First-principles data

compound; space group; theory; result
C13H19NO5; P21, monoclinic; r2SCAN+rVV10; "b-axis electron effective mass 2.4 m_e; me* at 2° from a 8.7 m_e"
Ca(HF2)F; Cmce, orthorhombic; r2SCAN; "electron effective mass along a 0.56 m_e; b-axis electron effective mass 0.60 m_e; electron effective mass along c 0.63 m_e"
MgB4; Pnma, orthorhombic; r2SCAN; "b-axis electron effective mass 0.26 m_e; electron effective mass along c 0.52 m_e; electron effective mass along a 2.3 m_e"
Na4FeO4; P-1; r2SCAN; "conduction-band effective mass 35° off the bc-plane normal 3.6 m_e; electron effective mass in a direction tilted 45 degrees from the perpendicular to the ab plane 37 m_e"
PtP2O7; P-1, triclinic; r2SCAN; "effective electron mass m*e (∥ [1−1−1]) 0.46 m_e; electron effective mass me* at 12° to [01−1] 1.2 m_e; conduction-band effective mass 25° off the bc-plane normal 5.6 m_e"
LiInNpCl6; P-31c, trigonal; r2SCAN+rVV10; "in-plane (ab) electron effective mass 23 m_e; electron effective mass along c 29 m_e"
ordered Cs0.5Li0.5NdS2; Cmcm, orthorhombic; r2SCAN+rVV10; "electron effective mass along a 0.30 m_e; b-axis electron effective mass 0.85 m_e; electron effective mass along c 1.6 m_e"
RbLu(SeO4)2; P-3, trigonal; r2SCAN; "in-plane (ab) electron effective mass 0.58 m_e; electron effective mass along c 0.68 m_e"
ordered CaIn0.5Ga0.5F4; P2/m, monoclinic; r2SCAN; "conduction-band effective mass 8° off the bc-plane normal 0.50 m_e; electron effective mass in a direction tilted 8 degrees from the c axis 0.96 m_e; b-axis electron effective mass 1.9 m_e"
K2PmBiSe4; P2/m, monoclinic; r2SCAN+rVV10; "b-axis electron effective mass 0.18 m_e; conduction-band effective mass 4° off the bc-plane normal 0.57 m_e; electron effective mass in a direction tilted 4 degrees from the c axis 1.1 m_e"
Ba2LaUO6; I4/m, tetragonal; r2SCAN+U; "in-plane (ab) electron effective mass 3.4 m_e; electron effective mass along c 2.6 m_e"
MgHg2Se3; Imm2, orthorhombic; r2SCAN+rVV10; "electron effective mass along a 0.065 m_e; b-axis electron effective mass 0.079 m_e; electron effective mass along c 0.085 m_e"
Ca3SiN3H; C2/c, monoclinic; r2SCAN; "electron effective mass along a 0.73 m_e; b-axis electron effective mass 2.5 m_e; electron effective mass along c 5.8 m_e"
HgSbI; C2/m, monoclinic; r2SCAN+rVV10; "electron effective mass in a direction tilted 7 degrees from the c axis 0.21 m_e; b-axis electron effective mass 0.42 m_e; conduction-band effective mass 7° off the bc-plane normal 3.7 m_e"
BaSr2TeO6; P21/c, monoclinic; r2SCAN; "b-axis electron effective mass 0.47 m_e; me* at 3° from a 0.51 m_e; electron effective mass in a direction tilted 3 degrees from the perpendicular to the ab plane 0.55 m_e"
RuOF; P42/m, tetragonal; r2SCAN; "in-plane (ab) electron effective mass 7.9 m_e; electron effective mass along c 12 m_e"
Rb2HfCl4F2; C2/m, monoclinic; r2SCAN+rVV10; "b-axis electron effective mass 0.91 m_e; electron effective mass me* at 20° to [10−1] 4.5 m_e; electron effective mass me* at 18° to [101] 28 m_e"
Na7In3Se8; P-1, triclinic; r2SCAN+rVV10; "electron effective mass me* at 13° to [01−1] 0.21 m_e; electron effective mass me* at 27° to [1−1−1] 0.22 m_e; electron effective mass me* at 21° to [111] 0.25 m_e"
Ra2PtH6; Cmce, orthorhombic; r2SCAN; "electron effective mass along c 0.31 m_e; b-axis electron effective mass 0.52 m_e; electron effective mass along a 0.78 m_e"
Na3LaAc2Te6; C2/m; r2SCAN+rVV10; "electron effective mass me* at 18° to [101] 0.46 m_e; b-axis electron effective mass 0.48 m_e; electron effective mass me* at 23° to [10−1] 0.52 m_e"
SmCdB5O10; P21/c; r2SCAN; "electron effective mass in a direction tilted 11 degrees from the c axis 0.63 m_e; b-axis electron effective mass 0.72 m_e; conduction-band effective mass 11° off the bc-plane normal 0.86 m_e"
BaCu2TiS4; I222, orthorhombic; r2SCAN; "electron effective mass along c 0.95 m_e; electron effective mass along a 1.4 m_e; b-axis electron effective mass 5.3 m_e"
TlMo3O8; C2/m, monoclinic; r2SCAN+U; "electron effective mass along a 2.0 m_e; b-axis electron effective mass 2.2 m_e; conduction-band effective mass normal to the (001) plane 13 m_e"
ordered BaHf0.5Ti0.5S3; R-3m, rhombohedral; r2SCAN; "in-plane (ab) electron effective mass 0.34 m_e; electron effective mass along c 0.26 m_e"